[HSE06] HgZnS₂(010) surface [Pmc2₁, No. 26], 20.7 Å film: IP = 6.3 eV
[r2SCAN+D3(BJ)-ATM] MgGeO₃ ilmenite, tungsten dopant on a germanium site, 1 in 8 (remark: doubtful: the run may have ended in a false, metastable or unconverged electronic or spin state): substitution energy = 1.4 eV
[r2SCAN+SOC] Nb₄Ir₃Rh [Pmmm, No. 47], neutral interstitial boron, 32-atom cell: electronic density of states near the Fermi level (within about 0.4 eV) = 0.719 states/eV per atom
[LDA] Ti₈C₂N₃ [C2/m, No. 12], neutral titanium vacancy defect (next to 1 C and 3 N), 26-atom cell: electronic density of states near the Fermi level (within about 0.4 eV) = 0.500 states/eV per atom
[LDA+U] MnCuO₂ [I4₁22, No. 98]: magnetic moment = 1.0 Bohr magnetons per atom
[r2SCAN+rVV10] In4PAsSb2 [P-4m2], Si substituting for In (next to 2 P and 2 Sb), 1 in 16: computed energy of the lowest unoccupied state relative to the highest occupied state = 0.000 eV
[r²SCAN] HfZr2Co3 [P-3m1] (remark: doubtful): magnetic moment = 0.5 Bohr magnetons per atom
[r²SCAN] Ti₂RuRh [Fm-3m, No. 225], neutral ruthenium vacancy defect, 32-atom cell: mean radial displacement of the defect's first coordination shell (positive outward) = -0.060 Å, greatest distance moved by any host atom = 0.060 Å